First-principles data

Task: estimate the rev-vdW-DF2 result for the reaction Ni(tmeda)Cl2* + Al* → Ni(tmeda)Cl* + AlCl* on Al/Ni-terminated NiAl(110) (tmeda: tetramethylethylenediamine).
Answer: stretched Ni-Cl bond length in the TS geometry (bond breaking) 2.33 Å, forming Cl-Al bond distance at the TS 2.71 Å, absolute value of the transition-state imaginary frequency, frozen slab 78 cm⁻¹, q_Bader(ads) at the TS 0.19 e and ZPE(TS) − ZPE(reactant state) -0.01 eV